Simulation summary

chalcopyrite lithium indium telluride (I-42d), neutral In vacancy (V_In) by r2SCAN+rVV10 → ΔM_tot per vacancy 1 Bohr magnetons
Ni2FeO4 (Fd-3m), (311) surface plane by DFT-r2SCAN → surface energy γ 1.46 J/m2
LiMnSi2O6 (P-1) by r2SCAN+U → mean atomic volume 10.6 Å^3/atom
Dy2HfO5 (P-1) by DFT-r2SCAN → formation enthalpy -3.89 eV atom⁻¹
K2HfO3 (P63/mcm), (11-22) surface plane by DFT-r2SCAN → surface energy γ 0.67 J/m2
Sc5Ru3 (P63/mcm), (10-10) surface plane by DFT-r2SCAN → surface energy γ 1.44 J/m2
As4S4 (C2/c), (201) surface by r2SCAN+rVV10 → surface energy γ 0.19 J/m2
Mo6GaGe (Pm-3) by DFT-r2SCAN → bulk modulus B 248 GPa
Ca2TiRuO6 (P21/c) by DFT-r2SCAN → shear modulus 97 GPa, modulus of elasticity in tension 250 GPa
Mn6Co5Ga (Cmmm) by DFT-r2SCAN → density ρ 7.82 g/cm^3, decomposition energy ΔE_d (compound minus competing phases) 26 meV/atom, cohesive energy 4.01 eV atom⁻¹, total density of states (TDOS) at E_F 0.39 per eV per atom
double perovskite Ba2MgWO6 (Fm-3m) by an optimally tuned hybrid (PBE-based, with a spin-orbit correction) → calculated lowest direct band gap minus fundamental band gap from the optimally tuned hybrid 0.06 eV
ditungsten carbide (Pbcn), dilute Zr solute by DFT-r2SCAN → enthalpy of solution of Zr -1.31 eV, Zr dissolution enthalpy under solute-saturated conditions 0.34 eV, ΔV_rel(Zr) 4.7 Å3
Ca2TcN3 (C2/c) by DFT-r2SCAN → magnetic moment 0.00 μB per atom
Hf2CuN (Cmcm) by DFT-PBEsol → magnetic moment 0.00 μB per atom
Mg2SeS (R3m) by derived from HSE06, and from the study of doping limits (r2SCAN+rVV10, against HSE06's band edges) → Fermi energy range ΔE_F between the two doping limits 4.09 eV
strontium zinc oxide (Pnma), (101) surface plane by the study of adsorption in HSE06+D4 (starting from r2SCAN's structures) → adsorption energy of hydrogen from HSE06 with the D4 dispersion correction 0.369 eV